SrAl2Si2 in #164 by PW91 => volume per atom 22.9 Å³ per atom
ZnCdGaSc3O8 in R3m by r2SCAN+D3(BJ) => volume per atom 11.9 Å³ per atom